Calculated properties

aqueous oxidation of the Si-Si bond of Si(OH)3-SiH2BH3⁻ (a cluster model of boron-doped silicon) by peracetic acid, 3 extra explicit H2O, [etchant] = 1 M, multistep oxidation pathway by B3LYP-D4/C-PCM (remark: this method missed its lab check) → Gibbs energy rise at 25 °C (between the two points that set ωB97M-V's barrier) 85.7 kJ/mol
an SnS-type monolayer of PbGeSSe (Ge and Se above, Pb and S below), in a form with the polar displacement along the diagonal, on its own relaxed lattice by r2SCAN (remark: not checked against measurements) → energy relative to the polar form 26.29 meV per 4-atom cell
reaction AlH(Cp)* → AlH* + (Cp)* on Al-terminated Ni2Al3(10-11) by RPBE//rev-vdW-DF2 (remark: this method puts whole depositions too far uphill) → reaction energy (each species adsorbed separately) -0.62 eV
Si<sub>22</sub>C<sub>22</sub>O<sub>33</sub>H<sub>66</sub> model of organosilicate glass (SiCOH) with a methyl-to-silicon ratio of 1, one Kr atom by PBE0-D3(BJ) on r2SCAN+rVV10 geometries (remark: not checked against measurements; the glass is a bond-switching model; in some cells the gas only turns or shifts at the saddle, or the top is approximate, as no saddle converged, or what the saddle joins is unconfirmed, or the barrier is only a lower bound for its path, or one of the path's saddles is unconfirmed, so the barrier may be too low) → barrier to permeation (highest point of the easiest path through the glass, relative to the free gas, median over 5 cells) 0.35 eV, barrier to diffusion (highest point of the easiest path through the glass, relative to the lowest site, median over 5 cells) 0.59 eV
(11-20) facet of α-AlF<sub>3</sub>, reaction Al(PMe3)2* + 3 F* → Al vacancy + AlF3(PMe3)2(g) at a top Al atom (originally bonded to 5 F), surface unit cell of 1.39 nm² by rev-vdW-DF2//r2SCAN+rVV10 (remark: not checked against measurements; a state may be metastable) → desorption energy of the etch product 2.89 eV
Cu(acac)2(g) + O(g) → Cu(CH<sub>3</sub>C(O)CHC(CH<sub>2</sub>)O)(acac)(g) + OH(g), acac: acetylacetonate by PW6B95-D3(BJ)//ωB97X-D3(BJ) (remark: the same calculation in ωB97M-V missed its lab check on transition metals' reaction enthalpies) → reaction enthalpy at 298 K -37.9 kJ/mol
hexagonal tantalum disilicide (TaSi<sub>2</sub>) [P6<sub>2</sub>22], diffusion of interstitial phosphorus, via kick-out of Si by P, along the fastest diffusion direction, [001] by PBEsol + harmonic transition-state theory on rescaled r2SCAN geometries and vibrations (remark: not checked against measurements; one saddle of the network is mostly a move of host atoms, with an assumed prefactor; most of the impurity would be trapped at vacancies, so a measured diffusivity would be lower) → log10 of the diffusivity in m²/s (100 °C) -15.3, log10 of the diffusivity in m²/s (400 °C) -11.3, log10 of the diffusivity in m²/s (800 °C) -9.5, activation energy of diffusion (Arrhenius slope at 400 °C) 0.65 eV, log10 of the diffusion prefactor D0 in m²/s (400 °C) -6.4
(110) surface of tantalum carrying 7.3 F per nm² on the terrace, etch step *TaF2 + *F → TaF3(g) (the Ta is an adatom, and takes F from the terrace), surface unit cell of 1.23 nm² by RPBE//r2SCAN+rVV10 (remark: not checked against measurements) → reaction energy (to the adsorbed products, before desorption) 0.59 eV, reaction energy (to the adsorbed product in its lowest form found) 0.11 eV
Te-doped AlP (F-43m, 7.6×10²⁰ cm⁻³, 3.12% of P sites substituted), periodic neutral impurities, r2SCAN lattice of the undoped host, spin-orbit coupling neglected by HSE06 on r2SCAN geometries (remark: not checked against measurements) → dopant scattering potential for electrons (rms matrix element times cell volume, between states 1.15 Å⁻¹ apart and 0.00 eV from the band edge) 110 eV Å³
cubic Mo<sub>3</sub>Al [Pm-3n], molybdenum vacancy hopping, diffusion of the material's own atoms by RPBE on r2SCAN geometries (remark: not checked against measurements; an upper bound; activation energies built on it missed their lab check) → migration barrier (in all three dimensions) 3.25 eV
gallium(III) phosphide (GaP), silicon-tellurium pair (Si<sub>Ga</sub>–Te<sub>P</sub>), most stable configuration of each charge state by r2SCAN (remark: not checked against measurements) → relaxation volume (charge 0) 13.0 Å³, slope of the formation energy with tensile biaxial strain in the (001) plane (charge 0) -82 meV/%, slope of the formation energy with tensile strain under uniaxial stress along [110] (charge 0, minimum over orientations) -54 meV/%, slope of the formation energy with tensile strain under uniaxial stress along [110] (charge 0, maximum over orientations) -26 meV/%
boundary diffusion of Cl in hcp Ru along the (10-12)[1-210] symmetric tilt boundary by PBEsol (remark: the same calculation in r2SCAN missed its lab check) → migration barrier of the pair of substitutional Cl and a vacancy on Ru sites (along [1-210]) 2.02 eV, migration barrier of the pair of substitutional Cl and a vacancy on Ru sites (along [10-1-1]) 2.68 eV, migration barrier of the Cl interstitial or interstitialcy (along [1-210]) 1.04 eV, migration barrier of the Cl interstitial or interstitialcy (along [10-1-1]) 3.94 eV
Si(100)-(2×1), with one OH and one H on each dimer, and every OH on the same side of the row, band of the bend of SiH bonded to three Si (2 modes per cell) at the reacting site before the step O-H* + O-HfCl3* → (O)2HfCl2* + HCl (earlier: HfCl4 binds at O-H and loses Cl as HCl), 1.2 nm² cell by rev-vdW-DF2 → harmonic wavenumber (intensity-weighted mean) 584 cm-1
isolated Y adatom on the bare AlN(10-10) surface by r2SCAN+rVV10 (remark: this method missed its lab check on metal adatoms) → adsorption energy from the free atom (negative if bound) -4.441 eV
zinc-blende GaAs [F-43m], Ag on Ga's site, charge -1, spin 1/2, about C1 symmetry, nucleus: As with 4 Ga at 2.45 to 2.47 Å, 3.95 Å from the atom with the most spin by HSE06 (remark: sensitive to the k-mesh; rough, as it's sensitive to the k-mesh) → quadrupole coupling eQVzz/h of ⁷⁵As -6.73 MHz, field-gradient asymmetry η 0.32
cubic trinickel silicide (Ni<sub>3</sub>Si) [Pm-3m], interstitial iron (Fe<sub>i</sub>) by RPBE on r2SCAN geometries (remark: not checked against measurements; it pushes an atom of Ni off its site) → solution energy (against bulk Fe) 3.62 eV
a-Si<sub>3</sub>N<sub>4</sub> (4.3 F nm⁻², 4.3 NH nm⁻²), etch step (*N)2(*NH)SiF + HF(g) + HF(g) → (*N)(*NH)SiF2 + *NH + HF(g) (HF breaking the Si-N back bond (to *N), with a second HF as the proton's relay), Si site with initial bond lengths Si-F 1.59 Å and Si-N 1.69, 1.80, 1.84 Å, breaking the 1.80 Å bond, 1.16 nm² cell by rev-vdW-DF2//r2SCAN+rVV10 (remark: not checked against measurements; one patch of a glass that a learned potential made; one site of one small amorphous model; the surface is metastable, as it has a lower form) → co-adsorption energy of both molecules before reaction (negative if bound) -1.09 eV, reaction energy (from the separated reactants to the separated products, at the best site found) -1.93 eV
gas-phase dissociative ionization e⁻ + Si(nPr)(OMe)3 → Si(nPr)(OMe)2 + OCH3⁺ (rearranged) + 2 e⁻ by CCSD(T)//ωB97X-D3(BJ) (remark: not checked against measurements) → thermochemical threshold energy at 0 K 12.47 eV
(110) BaTiO<sub>3</sub>/CaTiO<sub>3</sub> perovskite SL, 1 and 1 cation planes in turn, stress-free, space group Amm2, pseudocubic axes a ≤ b by LDA (remark: not checked against measurements; functionals give different forms of the perovskite cell) → lattice constant a 3.811 Å, lattice constant b 4.085 Å, lattice constant c 3.822 Å, volume per formula unit 59.50 Å³, mean bond angle at the anions that join octahedra 164.8 degrees
GaN:Sn (P6_3mc, N_Sn = 6.1×10²⁰ cm⁻³, substitutional on 1.39% of the N sublattice), periodic neutral impurities, r2SCAN lattice of the undoped host, spin-orbit coupling neglected by LAK on r2SCAN geometries (remark: not checked against measurements) → share of the conduction band edge on Sn 0.5 %, spin splitting of the conduction band edge (minority minus majority) 0.009 eV
SnS-type SnGeSSe monolayer with Ge and Se on top and Sn and S on the bottom, after relaxation of an initially polar structure by PBEsol (remark: not checked against measurements) → lattice constant along the armchair axis 4.115 Å, lattice constant along the zigzag axis 3.996 Å, thickness between its outer atomic planes 2.67 Å, polar displacement of the metals along the armchair axis 0.227 Å, in-plane 2D polarization 235 pC/m, electrostatic potential step (vacuum above minus below) -0.441 V
aqueous [Sn(C<sub>3</sub>H<sub>4</sub>N<sub>2</sub>)<sub>2</sub>(H<sub>2</sub>O)<sub>2</sub>]²⁺ ion, distorted seesaw, singlet, ligand bound by 2 ring N, protonated at ring N ×2; ligand, in any protonation state: imidazole by ωB97M-V/SMD//B3LYP-D4 with no outer waters → intrinsic atomic orbital charge on Sn 1.11 e, mean intrinsic atomic orbital charge per imidazole ligand 0.31 e, mean intrinsic atomic orbital charge per water ligand 0.13 e, intrinsic atomic orbital charge on the most positive H 0.431 e
intermediate in the gas-phase ligand metathesis WHCl<sub>5</sub> + BH<sub>3</sub> → WH<sub>2</sub>Cl<sub>4</sub> + BH<sub>2</sub>Cl, spin multiplicity 1, containing both the breaking and the forming bonds by ωB97X-D3(BJ) → B-Cl distance (bond that the reaction forms) 1.87 Å, B-Cl Mayer bond order (bond that the reaction forms) 0.85
HfSiO4 [I41/amd], N on O's site next to P on Si's site, charge -1, spin 1/2, about C1 symmetry, nucleus: O with 1 Si at 1.61 Å and 2 Hf at 2.17 to 2.18 Å, 2.17 Å from the atom with the most spin by HSE06 (remark: this charge is never the stable one) → isotropic ¹⁷O hyperfine coupling a 8.03 MHz, axial ¹⁷O hyperfine coupling b (A∥ = a + 2b) -1.55 MHz, net spin on the atom (in its Voronoi cell) 0.044 electrons, net s spin on the atom (in its PAW sphere) -0.001 electrons, net p spin on the atom (in its PAW sphere) -0.001 electrons
In<sub>2</sub>O<sub>3</sub> in the amorphous phase, O atom (bonded to 4 In at 2.09 to 2.35 Å), melt-quench model no. 6, without defects by r2SCAN with semicore states (remark: such values missed their lab check; a learned potential made the glass) → quadrupole coupling C_Q of ¹⁷O -1.80 MHz
a-Ga-Zn-O (cation ratio Ga:Zn = 2:1), O atom (bonded to 2 Ga and 1 Zn; 3.88 Å from the defect) at interstitial H (charge -1; as a hydroxyl; nearest metals Ga at 2.3 Å, Zn at 2.4 Å, Ga at 2.5 Å, Ga at 2.5 Å and Zn at 2.7 Å) by r2SCAN (remark: such values missed their lab check; a learned potential made the glass; metals trap two of the electrons; includes a lasting rearrangement of the glass) → quadrupole coupling C_Q of ¹⁷O -5.26 MHz, field-gradient asymmetry η 0.85
hydrogen-containing amorphous carbon (36 at.% H, cell formula C<sub>96</sub>H<sub>54</sub>), reaction C=C + HCl → C(Cl)-CH of one molecule with one C=C bond, at a representative double bond, C=C length 1.36 Å, attacked atom bonded to 3 C, far-end C bonded to 3 C making 117° and 117° with the bond by PBE0-D3(BJ) on r2SCAN+rVV10 geometries (remark: not checked against measurements; the glass is a bond-switching model; the molecule is no longer intact at the start) → energy of the molecule beside the bond before it reacts (relative to the free gas and the empty glass) 1.08 eV
gaseous GaCl(NMe2), name: chloro(dimethylamido)gallium by binary-encounter-Bethe (BEB) theory on Hartree-Fock orbitals with an ωB97M-V threshold (remark: not checked against measurements) → electron-impact ionization rate coefficient (Maxwellian electrons, kT = 2 eV) 4.9e-16 m³/s, electron-impact ionization rate coefficient (Maxwellian electrons, kT = 3 eV) 3.4e-15 m³/s
cubic platinum dialuminide (PtAl<sub>2</sub>) [Fm-3m], dissolved Ta, chemical potentials bounded by the elemental phases or spontaneous vacancy formation, competing compounds not considered by r2SCAN (remark: this method missed its lab check) → equilibrium activation energy of diffusion by Al vacancies, from its most stable site (Pt-rich) 2.34 eV, equilibrium activation energy of diffusion by Al vacancies, from its most stable site (Al-rich) 3.79 eV
gas-phase abstraction Ti(N(CH3)2)2Cl2 + CH3 → Ti(CH3NCH2)(N(CH3)2)Cl2 + CH4 by ωB97M-V//ωB97X-D3(BJ) (remark: this method missed its lab check on transition metals' reaction enthalpies) → reaction enthalpy at 298 K -132.7 kJ/mol, Gibbs energy of reaction at 100 °C and 1 bar -132.1 kJ/mol, Gibbs energy of reaction at 200 °C and 1 bar -131.1 kJ/mol, Gibbs energy of reaction at 300 °C and 1 bar -129.9 kJ/mol, Gibbs energy of reaction at 400 °C and 1 bar -128.5 kJ/mol
iPrOH adsorbed on a free monolayer of WS2, adsorbed without dissociation, 0.72/nm² by r2SCAN+rVV10 (remark: not checked against measurements) → adsorption energy (negative if bound) -0.33 eV
SiFI2 surface species on tetragonal MoSi2(110) with Mo and Si in the outermost layer by rev-vdW-DF2 → shortest bond from adsorbate Si to surface Mo 2.46 Å, shortest bond from adsorbate Si to surface Si 2.81 Å, shortest bond from adsorbate I to surface Mo 2.87 Å, F-Si bond length within the adsorbate 1.62 Å, longest Si-I bond length within the adsorbate 2.84 Å